Simulation summary

1. AcCrRuO₆ in No. 5: r2SCAN+U nearest neighbours (Cr–O) 1.85 Å, nearest neighbours (Ru–O) 1.93 Å, nearest neighbours (Ac–O) 2.49 Å
2. triiron silicide in No. 221: DFT (r2SCAN) nearest neighbours (Fe–Fe) 2.54 Å, nearest neighbours (Fe–Si) 2.54 Å
3. Sc₄GeP₂ in No. 63: DFT (r2SCAN) nearest neighbours (Sc–P) 2.56 Å, nearest neighbours (Sc–Ge) 2.70 Å
4. Ba₄Fe₄O₁₁ in No. 1: r2SCAN+U nearest neighbours (Fe–O) 1.79 Å, nearest neighbours (Ba–O) 2.64 Å
5. ZrTiPd in No. 38: DFT (r2SCAN) nearest neighbours (Ti–Ti) 2.55 Å, nearest neighbours (Ti–Pd) 2.56 Å, nearest neighbours (Pd–Pd) 2.66 Å, nearest neighbours (Zr–Pd) 2.96 Å
6. Sr₆Ca₂Mn₃Fe₅O₂₄ in No. 3: r2SCAN+U nearest neighbours (Fe–O) 1.89 Å, nearest neighbours (Mn–O) 1.89 Å, nearest neighbours (Ca–O) 2.50 Å, nearest neighbours (Sr–O) 2.58 Å
7. CsPtF₆ in No. 166: DFT (r2SCAN) nearest neighbours (Pt–F) 1.90 Å, nearest neighbours (Cs–F) 3.24 Å
8. Mg₆MnSe₈ in No. 225: DFT (r2SCAN) nearest neighbours (Mn–Se) 2.55 Å, nearest neighbours (Mg–Se) 2.71 Å
9. C₅H₉Cl₅MoNO₂ in No. 4: r2SCAN+rVV10 nearest neighbours (N–H) 1.03 Å, nearest neighbours (H–C) 1.09 Å, nearest neighbours (C–O) 1.19 Å, nearest neighbours (Mo–O) 1.65 Å, nearest neighbours (C–Cl) 1.77 Å, nearest neighbours (Mo–Cl) 2.34 Å
10. CsLiCeO3 in Cmcm: DFT (r2SCAN) nearest neighbours (Li–O) 1.92 Å, nearest neighbours (Ce–O) 2.27 Å, nearest neighbours (Cs–O) 3.22 Å
11. VW₄Cr₅ in No. 123: DFT (r2SCAN) nearest neighbours (V–Cr) 2.57 Å, nearest neighbours (W–Cr) 2.60 Å
12. Ca₂MgAg₄Zn₃ in No. 115: DFT (r2SCAN) nearest neighbours (Ag–Zn) 2.55 Å, nearest neighbours (Mg–Ag) 2.72 Å, nearest neighbours (Ca–Zn) 3.24 Å